Calculated properties

crystal & space group & system & method & remark & specific surface energy [J m⁻²] \\
\hline
VTaC2 & R-3m & (10-10) surface, 4.4 Å film & PBE & - & 3.50 \\
Ru & Fm-3m & (001) surface, 9.4 Å film & PBEsol & - & 3.50 \\
P1 Ta1(11-20) surface & P-6m2, No. 187 & 10.0 Å film & PBE & - & 2.55 \\
Mo1 Si4 W1(110) surface & P4/mmm, No. 123 & 9.0 Å film & PET-OMat-S (machine-learned potential) & - & 2.01 \\
S1 Se2 Y2(11-20) surface & P-6m2, No. 187 & 8.8 Å film & MACE-MPA-0 (machine-learned potential) & - & 0.58 \\
LiNbO3-type LiTaO3(11-20) surface & - & 10.3 Å film & PBEsol & - & 1.33 \\
PtNiGe2 & P21/c & (010) surface, 8.9 Å film & PET-OMat-S (machine-learned potential) & - & 0.91 \\
C2 Ti1 Zr1(110) surface & P4/mmm, No. 123 & 20.5 Å film & r²SCAN+D3(BJ)-ATM & - & 1.78 \\
Co1 Fe1(11-20) surface & P-6m2, No. 187 & 8.7 Å film & r2SCAN & doubtful: it includes the strain energy of another functional's geometry & 1.56 \\
Li2 O6 Sb1 Ta1(11-20) surface & R-3, No. 148 & 7.8 Å film & r2SCAN & - & 1.62 \\
B1 Ni2(101) surface & I4/mcm, No. 140 & 6.4 Å film & vdW-DF2 & doubtful: it includes the strain energy of another functional's geometry & 1.68 \\
D019 Mg3Sn(0001) surface & - & 5.2 Å film & r²SCAN+SOC & doubtful: it includes the strain energy of another functional's geometry & 0.57 \\
Cu2 Sb2 Sr1(110) surface & P4/nmm, No. 129 & 6.8 Å film & PBEsol & - & 0.70 \\
S1 Ta1 Te1(001) surface & F-43m, No. 216 & 10.6 Å film & PET-OMAD-S (machine-learned potential) & - & 0.44 \\
Cd1 Hg1 Se1 Te1(11-20) surface & P3m1, No. 156 & 6.8 Å film & PBE & - & 0.13 \\
Al1 Co1 O3(10-11) surface & R-3, No. 148 & 7.9 Å film & SCAN & doubtful: it includes the strain energy of another functional's geometry & 2.98 \\